Within HSE06 on r2SCAN+rVV10 geometries, Sc+V co-substituted HfO₂ with the tetragonal P42/nmc structure (cation-site fractions: 3.12% Sc, 3.12% V) (stress-free, one quasi-random Hf30ScVO64 cell) (remark: the same calculation in r2SCAN+rVV10 missed its lab check) is found to have an E − E_Pca2_1 of 38.5 meV per formula unit. P42/nmc tetragonal HfO₂, Pr on 6.25% of cation sites, compensating O vacancies on 1.56% of O sites (stress-free, one quasi-random Hf30Pr2O63 cell) was studied in r²SCAN (remark: the same calculation in r2SCAN+rVV10 missed its lab check; the tetragonal cell is distorted, and is tetragonal only on average), where its E − E_Pca2_1 equals 32.9 meV per formula unit. tetragonal (P42/nmc) Hf0.75Zr0.25O2 with Gd on 6.25% of the cation sites and compensating vacancies on 1.56% of the O sites (stress-free, one quasi-random Hf23Zr7Gd2O63 cell) was studied in HSE06 on r2SCAN+rVV10 geometries (remark: the same calculation in r2SCAN+rVV10 missed its lab check), where its E − E_Pca2_1 equals 30.6 meV per formula unit. Within GGA-PBEsol, P42/nmc tetragonal HfO₂, Eu on 6.25% of cation sites, compensating O vacancies on 1.56% of O sites (stress-free, one quasi-random Hf30Eu2O63 cell) (remark: the same calculation in r2SCAN+rVV10 missed its lab check; the tetragonal cell is distorted, and is tetragonal only on average) is found to have an E − E_Pca2_1 of 27.5 meV per formula unit. m-phase HfO₂ (P21/c) containing aluminum at 6.25% and tungsten at 3.12% of all cations (stress-free, one quasi-random Hf29Al2WO64 cell) was studied in GGA-PBEsol (remark: not checked against measurements), where its E − E_Pca2_1 equals -56.1 meV per formula unit. tetragonal (P42/nmc) Hf0.5Zr0.5O2 with Y on 12.5% of the cation sites and W on 6.25% of the cation sites (stress-free, one quasi-random Hf13Zr13Y4W2O64 cell) was studied in HSE06 on r2SCAN+rVV10 geometries (remark: the same calculation in r2SCAN+rVV10 missed its lab check; the tetragonal cell is distorted, and is tetragonal only on average), where its E − E_Pca2_1 equals -14.9 meV per formula unit. centrosymmetric orthorhombic (Pbcn) HfO₂ with Cr dopants on 12.5% of the metal sites and dopant-compensating vacancies on 3.12% of the O sites (stress-free, one quasi-random Hf28Cr4O62 cell) was studied in HSE06 on r2SCAN+rVV10 geometries (remark: not checked against measurements), where its E − E_Pca2_1 equals -21.6 meV per formula unit. P42/nmc-phase Hf₀.₅Zr₀.₅O₂ whose cation sites are 6.25% Al and whose anion sites are 3.12% F (stress-free, one quasi-random Hf15Zr15Al2O62F2 cell) was studied in HSE06 on r2SCAN+rVV10 geometries (remark: the same calculation in r2SCAN+rVV10 missed its lab check), where its E − E_Pca2_1 equals 23.2 meV per formula unit.